Calculated properties

Calculations on the reaction [C2H3O2]* + MoF6 → F* + [C2H3O2]MoF5* at a full inhibitor layer of acetic acid (bound by AcOH → C2H3O2* + ½ H2; 5.6 per nm²), less one molecule per cell, on clean (100) surface of TiN (1.78 nm² surface unit cell, gas-phase pressure of 10 Pa) with transition-state theory on r2SCAN+rVV10 (remark: not checked against measurements; with estimated vibrations) yield a Arrhenius activation energy of the reaction from the adsorbed state (400 °C) of 2.15 eV, a log10 of the prefactor of the reaction from the adsorbed state in s⁻¹ (400 °C) of 13.2, a log10 of the rate constant of the reaction from the adsorbed state in s⁻¹ (400 °C) of -2.9 and a log10 of the forward rate per site in s⁻¹, ignoring the reverse reaction (400 °C) of -2.9.
Calculations on Ta2Be (I4/mcm) with PBEsol + Boltzmann transport (remark: the same calculation in r2SCAN missed its lab check; the mean free path is too short for Boltzmann transport to be reliable) yield an electron mean free path at 295 K, as ρλ over the phonon-limited resistivity (along a) of 3.14 nm, an electron mean free path at 295 K, as ρλ over the phonon-limited resistivity (along c) of 2.97 nm, a current-weighted electron mean free path at 295 K (along a) of 3.74 nm and a current-weighted electron mean free path at 295 K (along c) of 3.40 nm.
Calculations on ZrIr (Cmcm, #63) with DFT (r2SCAN) (remark: not checked against measurements) yield a Fermi surface area summed over both spins of 17.7 Å⁻², a mean Fermi velocity of 6.43 ×10⁵ m/s and a density of states at the Fermi level of 0.334 states/(eV atom).
Calculations on tris(dimethylamino)silane adsorbed on bare tungsten(110) (1.13 nm² supercell) with r2SCAN+rVV10 yield a change in the cell's dipole moment on adsorption (positive if its positive end points outward) of 0.98 e Å, a change in work function on adsorption of -1.58 eV, a zero-point correction to the adsorption energy of 0.04 eV and a harmonic entropy of adsorption (250 °C, 1 bar) of -261 J/(mol K).
Calculations on a Ga atom (bonded to 4 O; 3.83 Å from the defect) at interstitial H (charge +1; as a hydroxyl; nearest metals In at 2.6 Å, In at 2.6 Å, Ga at 2.8 Å, In at 2.8 Å and In at 3.2 Å) in amorphous indium gallium oxide with an atomic In:Ga ratio of 3:1 with LAK on r2SCAN geometries (remark: such values missed their lab check; a learned potential made the glass; includes a lasting rearrangement of the glass) yield a quadrupole coupling C_Q of ⁷¹Ga of -10.9 MHz.
With DFT (r2SCAN), we obtain for a Ga atom (neighbours O at 1.77, 1.83, 1.87 and 1.91 Å; nearest metal In at 2.65 Å; 2.71 Å from the defect) at an O vacancy (charge +2; the missing O was bonded to 2 In and 2 Ga; nearest metals Ga at 2.2 Å, In at 2.6 Å, In at 2.7 Å, Ga at 2.7 Å and Ga at 3.4 Å) in amorphous indium gallium oxide with an atomic In:Ga ratio of 2:1 (remark: such values missed their lab check; a learned potential made the glass) a quadrupole coupling C_Q of ⁷¹Ga of -26.6 MHz and a field-gradient asymmetry η of 0.47.
Calculations on O-vacancy defect near the interface of an amorphous SiO2 film on amorphous InGaZnO4 (0.8 Å into the amorphous InGaZnO4 from interface 1, total charge 0, reaction: among the atoms of the O vacancy + H2, a step that breaks Ga-H, In-O, In-O, In-Si and O-H and forms Ga-H, In-O, In-O and Si-H) with DFT (r2SCAN) (remark: one path at one site in one model; a more direct path may be much lower; not checked against measurements) yield an energy of the transition state relative to the neutral site alone and H2 in the gas of 0.90 eV.
Calculations on an O atom (bonded to 1 Ga and 2 Zn; 3.47 Å from the defect) at an O vacancy (charge 0; the missing O was bonded to 1 In, 2 Ga and 1 Zn; nearest metals Zn at 1.7 Å, Ga at 1.8 Å, Ga at 1.9 Å, In at 2.5 Å and Zn at 3.7 Å) in low-density non-crystalline InGaZnO4 (mass density 5.24 g/cm³) with DFT (r2SCAN) (remark: not checked against measurements; a learned potential made the glass; with the core hole its sign may differ) yield an initial-state O 1s binding-energy shift (relative to its element's mean in the defect-free film) of -0.08 eV and an initial-state O 1s binding-energy shift (relative to the same atom without the defect) of -0.15 eV.
With hybrid DFT (HSE06), we obtain for interstitial H in a non-crystalline In-Ga-Zn mixed oxide (In:Ga:Zn = 3:2:1 by moles of metal) (4-site average, local environment 1 In + 1 Zn) (remark: a learned potential made the glass; not checked against measurements; in r2SCAN it would probably ionise first at some sites; a larger cell would probably lower r2SCAN's barrier at some sites) a lowest single-hop barrier (charge -1, from H on metal to a hydroxyl) of 0.87 eV.
Calculations on a neutral Tc atom interacting with a neutral Hg atom in vacuum (lowest potential curve found, separated-atom asymptote set to zero) with scalar-relativistic PBE0 (remark: not checked against measurements) yield an interaction energy (2.6 Å apart) of -0.233 eV.
With B2GP-PLYP-D3(BJ)//ωB97X-D3(BJ), we obtain for gas-phase SnCl2Br fragmenting into SnClBr and atomic chlorine (remark: not checked against measurements) a bond dissociation energy at 0 K of 1.79 eV.
Calculations on cyclo[CCHCHCHCHCH] adsorbed on Si-terminated C54-TiSi2(111) with RPBE//rev-vdW-DF2 (remark: the same calculation in rev-vdW-DF2 missed its lab check) yield a formation energy (against CH4(g) and H2(g)) of 7.68 eV.